## gas-phase reaction [Bi(OiPr)3]2 → 2 Bi(OiPr)3
ωB97M-V//PBE0-D3(BJ) results
remark: not checked against measurements
dissociation enthalpy at 298 K: 87.4 kJ/mol
Gibbs free energy of reaction at 298 K and 1 bar: 26 kJ/mol
Gibbs free energy of reaction at 500 K and 1 bar: -17 kJ/mol
Gibbs free energy of reaction at 700 K and 1 bar: -60 kJ/mol

## gas-phase reaction [TiF4]2 → 2 TiF4
ωB97M-V//PBE0-D3(BJ) results
remark: not checked against measurements
dissociation enthalpy at 298 K: 33.1 kJ/mol
Gibbs free energy of reaction at 298 K and 1 bar: -10 kJ/mol
Gibbs free energy of reaction at 500 K and 1 bar: -43 kJ/mol
Gibbs free energy of reaction at 700 K and 1 bar: -74 kJ/mol

## the gas-phase reaction [WO2Cl2]2 → 2 WO2Cl2
r2SCAN-D4//PBE0-D3(BJ) results
remark: not checked against measurements
dissociation enthalpy at 298 K: 69.0 kJ/mol

## the gas-phase reaction Ta2F10 → 2 TaF5
r2SCAN+rVV10//PBE0-D3(BJ) results
remark: not checked against measurements
enthalpy of dissociation at 298 K: 109.6 kJ/mol

## gas-phase reaction [NbI5]2 → 2 NbI5
ωB97M(2)//PBE0-D3(BJ) results
remark: not checked against measurements
dissociation enthalpy at 298 K: 86.0 kJ/mol

## gas-phase reaction [In(OtBu)]2 → 2 In(OtBu)
r2SCAN-D4//PBE0-D3(BJ) results
remark: not checked against measurements
dissociation enthalpy at 298 K: 149.8 kJ/mol

## gas-phase reaction [ZnCl(SMe)]2 → 2 ZnCl(SMe)
CCSD(T)//PBE0-D3(BJ) results
remark: not checked against measurements
dissociation enthalpy at 298 K: 133.1 kJ/mol

## gas-phase reaction [IrCl(cod)]2 → 2 IrCl(cod), cod: 1,5-cyclooctadiene
PBE0-D3(BJ) results
remark: not checked against measurements
dissociation enthalpy at 298 K: 237.4 kJ/mol
entropy of reaction at 298 K and 1 bar: 221 J/(mol K)